{"compound": "Sn5Ge7", "space_group": "P2", "method": "r2SCAN", "DOS within ~0.4 eV of E_F [states/eV per atom]": 0.061}
{"compound": "CS4Se3Y8", "space_group": "#166", "method": "MS-B86bl", "DOS within ~0.4 eV of E_F [states/eV per atom]": 0.338}
{"compound": "Ir4La2Si3V", "space_group": "#115", "system": "point defect Vac_Ir (q = 0) (site 2 of 3), 30-atom host supercell", "method": "PBEsol", "DOS within ~0.4 eV of E_F [states/eV per atom]": 0.723, "net spin magnetisation per cell [μ_B]": 0.000, "largest atomic spin magnetic moment [μ_B]": 0.000}
{"compound": "PtRhV6", "space_group": "#200", "system": "point defect Ir_Rh, substituted fraction x = 1/4", "method": "PBEsol", "DOS within ~0.4 eV of E_F [states/eV per atom]": 1.087}
{"compound": "Ag4Sn", "space_group": "#87", "method": "HSE06", "DOS within ~0.4 eV of E_F [states/eV per atom]": 0.240, "G_Hill [GPa]": 23.22, "E_Hill [GPa]": 63.67, "second-order elastic constant C11 [GPa]": 107.5, "second-order elastic constant C12 [GPa]": 68.16, "second-order elastic constant C13 [GPa]": 72.34}
{"compound": "Ti5TaN6", "space_group": "C2/m", "method": "HSE06", "DOS within ~0.4 eV of E_F [states/eV per atom]": 0.350}
{"compound": "As2Pd8Sn", "space_group": "#2", "method": "r²SCAN+D3(BJ)-ATM", "DOS within ~0.4 eV of E_F [states/eV per atom]": 0.375}
{"compound": "Cu4PdTa", "space_group": "#216", "system": "point defect V_Pd (q = 0), 24-atom host supercell", "method": "r²SCAN+SOC", "DOS within ~0.4 eV of E_F [states/eV per atom]": 0.479}
{"compound": "Co5Fe11", "space_group": "#123", "system": "point defect V_Fe (q = 0) (site 1 of 4), 32-atom host supercell", "method": "r²SCAN+rVV10", "DOS within ~0.4 eV of E_F [states/eV per atom]": 0.388, "spin polarization around the Fermi energy [%]": -32.78, "net spin magnetisation per cell [μ_B]": 75.05, "largest atomic spin magnetic moment [μ_B]": 3.008}
{"compound": "Rh4SiSnZn2", "space_group": "#123", "system": "point defect V_Rh (q = 0), 32-atom host supercell", "method": "HSE06", "DOS within ~0.4 eV of E_F [states/eV per atom]": 0.234}
{"compound": "dihafnium silicide (Hf2Si)", "space_group": "#140", "system": "point defect Lu_Hf, substituted fraction x = 1/16", "method": "SG4", "DOS within ~0.4 eV of E_F [states/eV per atom]": 0.540}
{"compound": "Ge3NZr5", "space_group": "#193", "system": "point defect Hf_Zr (8-fold site), with 10% hafnium", "method": "MS0", "DOS within ~0.4 eV of E_F [states/eV per atom]": 0.431}
{"compound": "PdPt11Te6", "space_group": "Cm", "system": "middle pair", "method": "r²SCAN+SOC", "DOS within ~0.4 eV of E_F [states/eV per atom]": 0.450}
{"compound": "UFe6Ge6", "space_group": "P6/mmm", "method": "PBEsol+SOC", "DOS within ~0.4 eV of E_F [states/eV per atom]": 1.297, "largest atomic spin magnetic moment [μ_B]": 1.405, "highest atom-resolved orbital moment m_L in absolute value [μ_B]": 0.393}
{"compound": "CuSb2Ti5", "space_group": "#15", "system": "point defect V_Ti (q = 0) (15-fold site), 32-atom host supercell", "method": "r2SCAN", "DOS within ~0.4 eV of E_F [states/eV per atom]": 1.072}
{"compound": "Al4CuNi2Pt", "space_group": "#47", "system": "point defect Al_Cu (q = 0), 32-atom host supercell", "method": "PBEsol", "DOS within ~0.4 eV of E_F [states/eV per atom]": 0.294}